{"compound": "the reaction Ni(tmeda)(C2H5)Cl* → Ni(tmeda)(C2H4)Cl* + H* on Al/Ni-terminated NiAl(110)", "system": "tmeda: tetramethylethylenediamine", "method": "r²SCAN+rVV10//rev-vdW-DF2", "remark": "this method puts whole depositions too far uphill; a bond is so stretched that an adsorbate may be little more than its pieces", "reaction energy for separately adsorbed reactants and products [eV]": -0.31}
{"compound": "amorphous Si₃N₄ with 4.3 NH₂ and 4.3 NH per 100 Å² of surface", "system": "reaction [C4H8O]* + Ru(PhEt)(Et-chd) → [C4H8O]Ru(PhEt)* + Et-chd (Ru(PhEt)(Et-chd) = (1-ethyl-1,4-cyclohexadiene)(ethylbenzene)ruthenium) at a full inhibitor layer of butanal (bound by butanal → C4H8O*; 0.9 per nm²), 1.16 nm² cell", "method": "optB88-vdW//r²SCAN+rVV10", "remark": "not checked against measurements; a spectator ligand has slipped on or left its metal; its edge-sharing tetrahedra may be unusually reactive; one patch of a glass that a learned potential made; the slab has a lower form", "reaction energy before product desorption, relative to the separated reactants [eV]": 0.92, "overall energy change of reaction from isolated reactants to isolated products [eV]": 2.04}
{"compound": "*CH₃NH → *CH₂NH + *H on the N/Ti-terminated TiN(100) facet", "method": "rev-vdW-DF2", "remark": "not checked against measurements", "reaction energy for separately adsorbed reactants and products [eV]": 1.07}
{"compound": "amorphous Ta2O5 with 4.7 OH per nm², carrying the product of O-H* + Ru(dmbd)(CO)3 → O-Ru(CO)3(dmbd·H)*", "system": "reaction Ru(CO)3(dmbd·H)* + H2 → RuH(CO)3* + dmbd·H2, 1.27 nm² cell", "method": "r²SCAN+rVV10", "remark": "not checked against measurements; one patch of a glass that a learned potential made; the precursor's own reaction is doubtful; the slab has a lower form", "reaction energy before product desorption, relative to the separated reactants [eV]": -0.12, "overall energy change of reaction from isolated reactants to isolated products [eV]": 0.86, "reaction energy including product desorption, relative to the separated reactants, with the surface annealed [eV]": 0.50, "energy required to desorb the gaseous product [eV]": 0.98}
{"compound": "surface reaction MoO₂F₂(ads) + BH₂(ads) → MoO₂F(ads) + BH₂F(ads) on Mo(110)", "method": "rev-vdW-DF2", "remark": "this method puts whole depositions too far uphill", "reaction energy for separately adsorbed reactants and products [eV]": 0.01}
{"compound": "dissociation of adsorbed SiCl₃CH₃ into adsorbed SiCl₂CH₃ and Cl on Ru(0001)", "method": "RPBE//rev-vdW-DF2", "remark": "not checked against measurements", "reaction energy for separately adsorbed reactants and products [eV]": -1.75}
{"compound": "otherwise H-covered Ge(001)-2×1", "system": "reaction Br* + H* → HBr(g) (recombinative desorption) at the two atoms of one dimer (Ge-Br and Ge-H), 2.56 nm² cell", "method": "HSE06-D3(BJ)//r²SCAN+rVV10", "remark": "not checked against measurements", "reaction energy including product desorption [eV]": 2.31, "ΔE_rxn (adsorbed products, before desorption) [eV]": 1.91, "energy of desorption of the gaseous product [eV]": 0.40}
{"compound": "reaction NiCp(NO)* → Ni(Cp)* + NO* on Ni(111)", "method": "r²SCAN+rVV10//rev-vdW-DF2", "remark": "this method puts whole depositions too far uphill", "reaction energy for separately adsorbed reactants and products [eV]": -0.06}
{"compound": "H-covered Si₀.₅Ge₀.₅(001)-(2×1) under −2.0% epitaxial strain, commensurate with Si", "system": "reaction BH3(g) + H* → BH2* + H2(g) (exchange with a surface group; the two bonds swap partners) at a surface Si atom, 2.36 nm² cell", "method": "HSE06-D3(BJ)//r²SCAN+rVV10", "remark": "not checked against measurements; one random arrangement of the alloy; other bonds change too", "reaction energy after desorption of the gaseous product, relative to the separated reactants [eV]": -0.11, "energy of the adsorbed products relative to the separated reactants, before desorption [eV]": -0.20, "energy of desorption of the gaseous product [eV]": 0.08}
{"compound": "reaction Ta(N(CH3)2)5(NH2)* → Ta(N(CH3)2)4(NH2)* + N(CH3)2* on N-terminated ε-TaN(10-11)", "method": "RPBE//rev-vdW-DF2", "remark": "this method puts whole depositions too far uphill", "reaction energy for separately adsorbed reactants and products [eV]": -2.84}
{"compound": "dried amorphous SiO₂ with 1.4 × 10¹⁴ free OH/cm² and strained, exposed surface Si", "system": "reaction GeCl4 → GeCl3* + Cl*, 1.45 nm² cell", "method": "r²SCAN+rVV10", "remark": "not checked against measurements; one patch of a glass that a learned potential made; the slab has a lower form", "reaction energy before product desorption, relative to the separated reactants [eV]": -1.00}
{"compound": "amorphous InGaZnO₄ with 6.9 OH groups per square nanometer", "system": "reaction O-H* + O-ZnEt* → (O)2Zn* + C2H6 (later ligand exchange; following O-H* + ZnEt2 → O-ZnEt* + C2H6; the grafted Zn is bonded to two O of the surface), 1.16 nm² cell", "method": "RPBE//r²SCAN+rVV10", "remark": "not checked against measurements; one patch of a glass that a learned potential made", "reaction energy including product desorption, at the best site found [eV]": 0.59}